Compound  Space group  System  expt.  Method  Result
RbLaTiO4  P4/nmm  -  -  DFT-r2SCAN  energy of formation -3.19 eV per atom
Li2 O3 Re1  R-3c  -  -  r2SCAN+rVV10  calculated least direct gap 1.53 eV
half-Heusler ZrNiSn  -  -  density = 7.81 g/cm³ (MgAgAs type, X-ray density, X-ray powder diffraction)  DFT-r2SCAN  density 7.81 g/cm³; cohesive energy 5.29 eV/atom
Au1 Ga1 Zr1  F-43m  -  -  DFT-HSE06  net moment 0.00 μB per atom
Ca1 O2  P63/mmc  -  Ca1 O2 (I4/mmm): formation enthalpy = -157.5 kcal/mol  optB86b-vdW  energy of formation -2.01 eV per atom
P2 Si1 Sr1  I-42d  -  -  r2SCANh  calculated least direct gap 2.00 eV; density 3.21 g/cm³
Co8 Ta1  I4/mmm  no spin  -  DFT-r2SCAN  density 11.17 g/cm³; cohesive energy 4.76 eV/atom; states at Fermi level 1.773 per eV per atom
C2 Ta1 Zr1  R-3m  -  -  DFT-r2SCAN  net moment 0.00 μB per atom